DFT results

When BaMnAs2O8 (C2/m) is calculated with PBEsol+U (remark: not the ground state; doubtful), the hole mass (harmonic mean over directions) is 3.262 m_e.